Compound & Case & Functional & Remark & Result \\
\hline
Hf_Si in ZrSi2(021) (Si-terminated, top-plane site) & cell axes ordered c < a < b & RPBE on rescaled rev-vdW-DF2 geometries & the same calculation in rev-vdW-DF2 missed its lab check on pure metals & Hf-for-Si substitution energy vs. solid hafnium and silicon 1.85 eV; segregation energy ΔE_seg referenced to a like site 5.6 Å beneath the surface (negative values favour this site) 0.27 eV \\
single Zr_Ni substitutional defect in the first atomic layer of ferromagnetic Ni(100) & - & BEEF-vdW on rescaled rev-vdW-DF2 geometries & the same calculation in rev-vdW-DF2 missed its lab check on pure metals & formation energy of substitutional Zr on the Ni site, referenced to solid Zr and ferromagnetic solid Ni -1.67 eV; segregation energy ΔE_seg referenced to a like site 5.2 Å beneath the surface (negative values favour this site) -0.74 eV \\
Ir in place of one Ti atom in the top plane of the Si/Ti-terminated C54-TiSi2(131) surface & axes a < b < c & rev-vdW-DF2 & this method missed its lab check on pure metals & Ir-for-Ti substitution energy vs. solid iridium and titanium -0.68 eV; segregation energy ΔE_seg referenced to a like site 4.6 Å beneath the surface (negative values favour this site) -1.21 eV \\
Pd in place of one Ni atom 5.0 Å below the Ni/Si-terminated NiSi(010) surface & axes b < a < c & BEEF-vdW on rescaled rev-vdW-DF2 geometries & the same calculation in rev-vdW-DF2 missed its lab check on pure metals & formation energy of substitutional Pd on the Ni site, referenced to solid Pd and ferromagnetic solid Ni 0.33 eV \\
N_Sc in ScSi(010) (Sc-terminated, top-plane site) & axes labelled so that c < a < b, relaxed N sits off its lattice site & RPBE on rescaled rev-vdW-DF2 geometries & the same calculation in rev-vdW-DF2 missed its lab check on pure metals; metastable, as the impurity lies lower away from the site & ΔE_sub (N from NH3(g) − 3/2 H2(g), Sc to Sc(s)) 2.52 eV \\
K-for-Ir substitution in amorphous Ir45Ta55 & mean value over the sites sampled & PBEsol on r²SCAN geometries & not checked against measurements; a learned potential made the glass; only 2 sites gave a value & substitutional formation energy referenced to bulk K and bulk Ir 6.42 eV \\
Zr_Cu defect 2.5 Å below the Cu(110) surface & - & r²SCAN+rVV10 on rescaled rev-vdW-DF2 geometries & the same calculation in rev-vdW-DF2 missed its lab check on pure metals & Zr-for-Cu substitution energy vs. solid zirconium and copper 0.34 eV; segregation energy ΔE_seg referenced to a like site 3.7 Å beneath the surface (negative values favour this site) -0.31 eV \\
substitutional Nb on one Si site 1.5 Å below the Si-terminated IrSi(011) surface & shortest axis b, longest axis c & rev-vdW-DF2 & this method missed its lab check on pure metals; a whole plane shifted sideways, so it may depend on the slab's size & Nb-for-Si substitution energy vs. solid niobium and silicon 1.17 eV \\
Zr_Ta defect 4.6 Å below the Ta(110) surface & - & BEEF-vdW on rescaled rev-vdW-DF2 geometries & the same calculation in rev-vdW-DF2 missed its lab check on pure metals & Zr-for-Ta substitution energy vs. solid zirconium and tantalum 0.51 eV \\
Na-for-Ir substitution in amorphous Ir45Ta55 & mean value over the sites sampled & PBEsol on r²SCAN geometries & not checked against measurements; a learned potential made the glass; only 2 sites gave a value & substitutional formation energy referenced to bulk Na and bulk Ir 3.45 eV \\
H_Ru defect 4.2 Å beneath the CsCl-type RuSi(110) surface with mixed Ru/Si termination & H sitting off-center within the vacancy, E_f of the vacancy included & r²SCAN+rVV10 on rescaled rev-vdW-DF2 geometries & the same calculation in rev-vdW-DF2 missed its lab check on pure metals & energy to substitute H for Ru, with H from ½ H2(g) and Ru returned to Ru(s) 3.01 eV \\
Ir_Pd defect 2.3 Å below the Pd(111) surface & - & r²SCAN+rVV10 on rescaled rev-vdW-DF2 geometries & the same calculation in rev-vdW-DF2 missed its lab check on pure metals & Ir-for-Pd substitution energy vs. solid iridium and palladium 0.44 eV; segregation energy ΔE_seg referenced to a like site 4.5 Å beneath the surface (negative values favour this site) 0.03 eV \\
Ir_Mo in MoSi2(10-11) (hexagonal, Si termination, site depth 4.6 Å) & - & BEEF-vdW on rescaled rev-vdW-DF2 geometries & the same calculation in rev-vdW-DF2 missed its lab check on pure metals & Ir-for-Mo substitution energy vs. solid iridium and molybdenum 0.63 eV \\
In-for-W substitution in amorphous Ru46W28N26 & mean value over the sites sampled & PBEsol on r²SCAN geometries & not checked against measurements; a learned potential made the glass; only 2 sites gave a value & substitutional formation energy referenced to bulk In and bulk W 1.59 eV \\
Pt in place of one N atom 4.8 Å below the N-terminated ε-TaN(10-11) surface & - & rev-vdW-DF2 & this method missed its lab check on pure metals & E_f(Pt_N) with μ_Pt from bulk Pt and μ_N = E(NH3, g) − 3/2 E(H2) 6.90 eV \\
substitutional As atom in the top layer of Ru(10-11) & - & rev-vdW-DF2 & this method missed its lab check on pure metals & ΔE_sub (As from AsH3(g) − 3/2 H2(g), Ru to Ru(s)) -2.60 eV; segregation energy ΔE_seg referenced to a like site 4.4 Å beneath the surface (negative values favour this site) -2.60 eV \\
Y-for-Zr substitution in amorphous Ni50Zr50 & mean value over the sites sampled & r2SCAN & not checked against measurements; a learned potential made the glass; only 2 sites gave a value & substitutional formation energy referenced to bulk Y and bulk Zr 0.47 eV \\
substitutional Mo at the Al site 4.2 Å below the Al/Ru-terminated RuAl(110) surface & - & BEEF-vdW on rescaled rev-vdW-DF2 geometries & the same calculation in rev-vdW-DF2 missed its lab check on pure metals & Mo-for-Al substitution energy vs. solid molybdenum and aluminum 0.66 eV \\
Re-for-Ti substitution in amorphous Ti42Si8N50 & mean value over the sites sampled & RPBE on r²SCAN geometries & not checked against measurements; a learned potential made the glass & substitutional formation energy referenced to bulk Re and bulk Ti 3.03 eV \\
Pd in place of one Ti atom 2.2 Å below the TiN(100) surface & - & r²SCAN+rVV10 on rescaled rev-vdW-DF2 geometries & the same calculation in rev-vdW-DF2 missed its lab check on pure metals; run without spin, though it may be magnetic & Pd-for-Ti substitution energy vs. solid palladium and titanium 5.56 eV; segregation energy ΔE_seg referenced to a like site 4.2 Å beneath the surface (negative values favour this site) -0.71 eV \\
Re-for-Ta substitution in amorphous Ni50Ta50 & mean value over the sites sampled & RPBE on r²SCAN geometries & not checked against measurements; a learned potential made the glass; only 2 sites gave a value & substitutional formation energy referenced to bulk Re and bulk Ta -0.15 eV \\
substitutional Mg on one Al site 2.9 Å below the Al-terminated NiAl(100) surface & - & rev-vdW-DF2 & this method missed its lab check on pure metals; the clean slab may be magnetic & Mg-for-Al substitution energy vs. solid magnesium and aluminum 0.67 eV \\
K-for-Ta substitution in amorphous Ta50Si20N30 & mean value over the sites sampled & PBEsol on r²SCAN geometries & not checked against measurements; a learned potential made the glass & substitutional formation energy referenced to bulk K and bulk Ta 3.80 eV \\
single Nb-for-Co substitution in the surface plane of CoSi2(110) with mixed Co/Si termination & - & r²SCAN+rVV10 on rescaled rev-vdW-DF2 geometries & the same calculation in rev-vdW-DF2 missed its lab check on pure metals & formation energy of substitutional Nb on the Co site, referenced to solid Nb and ferromagnetic solid Co 0.83 eV \\